Simulation summary

Q: What does r2SCAN+SOC give for TaNb3Au6 (Amm2) (remark: doubtful: it includes the strain energy of another functional's geometry)?
A: The energy of mixing ΔE_mix (reference states: Nb2Au3 and Ta2Au3, both in space group I4/mmm) is -1.023 meV atom⁻¹.

Q: What does MACE-MPA-0 (machine-learned potential) give for Cs2Hg3Ti2S8 (P-1, No. 2)?
A: The ΔH_f is -0.9 eV/atom.

Q: What does AM05 give for NbIr3 (Pm-3m, No. 221)?
A: The near-Fermi-level density of states (DOS, window half-width ≈ 0.2 eV) is 0.400 states/eV per atom and the mean Fermi velocity ⟨v_F⟩ is 6.023 10⁵ m/s.

Task: estimate the PET-OMat-S (machine-learned potential) result for InAl2PAs2 (Cm, No. 8).
Answer: V/N 24 Å^3/atom